Within r2SCAN+rVV10, AlPtPd2 (P4/mmm, no. 123) (remark: doubtful: it includes the strain energy of another functional's geometry) is found to have an energy of mixing from Pt3Al and Pd3Al in the Pm-3m structure of -5.092 meV/atom.